Computed values

Within DFT (r2SCAN), the P_As defect in ZrYAs [P4/nmm, #129] (1 in 8) is found to have a lattice constant a of 4.114 Å, a unit cell dimension c of 7.884 Å, an average nearest-neighbor distance at the 9-coordinate dopant site of 2.929 Å and a relative change in volume per atom of -0.689 %.

Within DFT (r2SCAN), the Zn_Si defect in Rh₅Ge₂Si [Pbam, #55] (1 in 4) is found to have a lattice constant a of 5.378 Å, a b lattice parameter of 10.23 Å, a unit cell dimension c of 3.996 Å, an average nearest-neighbor distance at the 8-coordinate dopant site of 2.545 Å and a relative change in volume per atom of -0.431 %.

CoNb₅ [P4/mmm, #123] was studied in DFT (r2SCAN), where its lattice constant a equals 3.238 Å, its unit cell dimension c equals 9.531 Å, its density equals 8.700 g/cm³, its average distance from each atom to its closest neighbor equals 2.767 Å and its average distance from Co to its 8 nearest neighbors equals 2.708 Å.

Sb substituting for P in IrPTe [P21/c] (1 in 8) was studied in DFT (r2SCAN), where its lattice constant a equals 6.360 Å, its b lattice parameter equals 6.117 Å, its unit cell dimension c equals 6.309 Å, its average nearest-neighbor distance at the 4-coordinate dopant site equals 2.584 Å and its relative change in volume per atom equals 2.656 %.

Within DFT (r2SCAN), a sheet of ZnSnSSe is found to have a lattice constant a of 3.876 Å and a vertical distance between the top and bottom atoms of 4.904 Å.

The Si_Al defect (next to 6 Al, 2 Ir and 5 Pd) in Al₄Pd₃Ir [R3, #146] (1 in 16) was studied in DFT (r2SCAN), where its lattice constant a equals 6.895 Å, its unit cell dimension c equals 8.292 Å, its average nearest-neighbor distance at the 13-coordinate dopant site equals 2.770 Å and its relative change in volume per atom equals -0.445 %.

AlInScN₃ [P3m1, #156] was studied in DFT (r2SCAN), where its lattice constant a equals 3.394 Å and its unit cell dimension c equals 16.20 Å.

Y3NiSn5 [P-62m] was studied in DFT (r2SCAN), where its lattice constant a equals 7.747 Å, its unit cell dimension c equals 4.229 Å, its density equals 6.943 g/cm³, its average distance from each atom to its closest neighbor equals 2.877 Å and its shortest interatomic distance equals 2.777 Å.

Pt₄Ce₃Ge₂Si₂ [Immm, #71] was studied in DFT (PBEsol), where its lattice constant a equals 3.990 Å, its b lattice parameter equals 4.195 Å, its unit cell dimension c equals 25.06 Å, its density equals 11.10 g/cm³, its average distance from each atom to its closest neighbor equals 2.601 Å and its average distance from Ce to its 12 nearest neighbors equals 3.161 Å.

Within DFT (r2SCAN), substitutional vanadium on the Mn site in Mn₂YO₆ [P3̄1m, #162] (1 in 6) is found to have a lattice constant a of 4.896 Å, a unit cell dimension c of 4.861 Å, an average nearest-neighbor distance at the 6-coordinate dopant site of 1.863 Å and a relative change in volume per atom of 0.399 %.

Within DFT (r2SCAN), Hf₃N [P6₃22, #182] is found to have a lattice constant a of 5.550 Å, a unit cell dimension c of 5.174 Å, a density of 13.22 g/cm³, an average distance from each atom to its closest neighbor of 2.228 Å and an average distance from N to its 6 nearest neighbors of 2.228 Å.

Within DFT (r2SCAN), Mo₂WNb₃ [Cm, #8] is found to have a lattice constant a of 10.23 Å, a b lattice parameter of 3.213 Å, a unit cell dimension c of 6.435 Å, a density of 10.82 g/cm³, an average distance from each atom to its closest neighbor of 2.753 Å and a conventional-cell β of 108.4 degrees.

The Hg_Ga defect in L12 GaFe₃ (25% Hg) was studied in DFT (r2SCAN), where its lattice constant a equals 3.690 Å, its average nearest-neighbor distance at the 12-coordinate dopant site equals 2.658 Å and its relative change in volume per atom equals 4.068 %.

The Se_I defect in K₂TeI₄ [I4/mmm, #139] (1 in 16) was studied in hybrid DFT (HSE06), where its lattice constant a equals 8.359 Å, its unit cell dimension c equals 9.180 Å, its average distance from the impurity site to its closest neighbour equals 2.440 Å and its relative change in volume per atom equals -0.664 %.

Within hybrid DFT (HSE06), ZnS [P3m1] is found to have a lattice constant a of 3.835 Å and a unit cell dimension c of 25.09 Å.

The Ga_Zn defect in ZnPtSr [P6₃/mmc, #194] (1 in 8) was studied in DFT (r2SCAN), where its lattice constant a equals 4.351 Å, its unit cell dimension c equals 8.680 Å, its average nearest-neighbor distance at the 3-coordinate dopant site equals 2.472 Å and its relative change in volume per atom equals 0.461 %.